DFT results

formula, space group, case, functional, remark, result
orthorhombic Li3CuO2F2, "Cmmm, orthorhombic", -, r²SCAN+U+rVV10, -, shear modulus 62 GPa; Young's modulus 151 GPa
orthorhombic ordered In0.5Al0.5O, "Pna21, orthorhombic", -, r²SCAN+rVV10, -, bulk modulus 61 GPa
triclinic In2SiS3, "P-1, triclinic", -, r²SCAN+rVV10, -, density 3.91 g/cm³; energy above competing phases 90 meV/atom; cohesive energy 3.79 eV/atom
Hf3GeO8, I-42m, -, HSE06, without LO-TO splitting, highest zone-center phonon frequency 781 cm-1
orthorhombic ScHf2Sn, "Cmcm, orthorhombic", (010) facet, r2SCAN, -, work function 3.42 eV
cubic Sr2AuSb, "Fm-3m, cubic", (110) facet, r²SCAN+rVV10, -, surface energy 0.70 J/m2
wolframite-type scandium orthotantalate, -, -, r²SCAN+D4, -, calculated band gap 4.67 eV
triclinic Mn3Fe4V6O24, "P-1, triclinic", -, r²SCAN+U+rVV10, -, bulk modulus 101 GPa
ordered inverse spinel dimagnesium titanate, -, -, r2SCAN, -, calculated band gap 3.97 eV
tetragonal LaAuAl3, "I4mm, tetragonal", -, r2SCAN, -, density 6.64 g/cm³; energy above competing phases -49 meV/atom; cohesive energy 4.35 eV/atom; states at Fermi level 0.24 per eV per atom
monoclinic GaAlTe3, "Cc, monoclinic", -, r2SCAN, -, density 4.93 g/cm³; energy above competing phases 7 meV/atom; cohesive energy 3.12 eV/atom
tetragonal Sc4GeSe3, "I4/mmm, tetragonal", -, r2SCAN, -, ratio of the second-greatest to the greatest of the three principal plasma energies 1; share of sunlight that a flat surface absorbs 57 %; transmittance of daylight through a film 200 nm thick 0.00 %; plasmonic quality −ε1/ε2 at 555 nm 0.00; reflectance at 555 nm 35 %; contrast of the reflectance between polarisations at 555 nm 2 points